DFT results

| compound | symmetry | case | theory | remark | result | experiment |
|---|---|---|---|---|---|---|
| WSTe | - | 2D sheet | PET-OMat-S+D3(BJ) (machine-learned potential) | - | enthalpy of formation -0.34 eV/atom | - |
| PbSiSnGe | Pm, no. 6 | (1+1) SL | PBEsol | - | DOS within ~0.4 eV of E$_F$ 0.212 states/eV per atom | - |
| HfTiC2 | P-6m2 | - | RPBE | doubtful: it includes the strain energy of another functional's geometry | enthalpy of formation -0.70 eV/atom | - |
| defect chalcopyrite CdGa2S4 | I-4 | - | PBEsol | doubtful: it includes the strain energy of another functional's geometry | enthalpy of formation -0.73 eV/atom | - |
| zinc-blende AlAs | F-43m | - | GW (G0W0@PBE) | - | theoretical energy band gap 2.09 eV | band gap = 2.16 eV (cubic, indirect) |
| MoTe2 | - | sheet, two layers, turned 180°, Te over Te | LDA | - | IP 5.16 eV | - |
| Pb$_5$SnSe$_6$ | C2/m, no. 12 | - | r2SCAN | - | volume 29.1 Å³/atom | - |
| HfTiBC | Pmc2$_1$, no. 26 | (1+1) SL | PBE | doubtful: it includes the strain energy of another functional's geometry | enthalpy of formation -0.61 eV/atom | - |